PBEsol gives Sc2InN3 (Immm, orthorhombic) (+1.6% equibiaxial strain in (010), other strain components zero) an energy relative to the unstrained structure of 7.928 meV/atom and a ⟨σ∥⟩ (tension positive) of 6.804 GPa.
r2SCAN gives ScAsO3 (R3m, rhombohedral) a lowest zone-center optical phonon frequency (negative if imaginary) of 181.4 1/cm, a mean clamped-ion dielectric constant of 3.747, an orientationally averaged refractive index in the long-wavelength limit of 1.936 and an optical anisotropy Δn (ne − no) of -0.126.
r2SCAN+rVV10 gives Pb2SrS3 (Immm, orthorhombic) a formation enthalpy of -1.34 eV atom⁻¹.
vdW-DF3-opt1 gives Ba7SrSi16 (Pm, monoclinic) a computed E_gap of 0.78 eV.